Simulation summary

1. majindeite (Mg2Mo3O8): r2SCAN+U hole mass (in the ab plane) 14 m_e, hole mass (along c) 38 m_e
2. OsC6N4H8Cl4 [#2]: r2SCAN+rVV10 hole mass (at 4° from [101]) 12 m_e
3. CsCuSe4 [#19]: r2SCAN+rVV10 hole mass (along a) 2.5 m_e, hole mass (along b) 7.5 m_e, hole mass (along c) 9.8 m_e
4. LiCuF4 [#12]: DFT-r2SCAN hole mass (at 4° from c) 1.5 m_e, hole mass (along b) 12 m_e, hole mass (at 4° from the normal to the bc plane) 34 m_e
5. GdP5 [#11]: DFT-r2SCAN hole mass (at 12° from a) 0.51 m_e, hole mass (along b) 0.75 m_e, hole mass (at 12° from the normal to the ab plane) 2.1 m_e
6. NaCa2Al2(PO4)2(OH)F4·2H2O [P21/m]: DFT-r2SCAN hole mass (along a) 2.2 m_e
7. SrLa2RhO6 [#14]: DFT-r2SCAN hole mass (along b) 2.2 m_e, hole mass (at 3° from c) 2.4 m_e, hole mass (at 3° from the normal to the bc plane) 4.4 m_e
8. Ag3TaSe2S2 [#35]: r2SCAN+rVV10 hole mass (along c) 0.82 m_e, hole mass (along b) 0.86 m_e, hole mass (along a) 0.86 m_e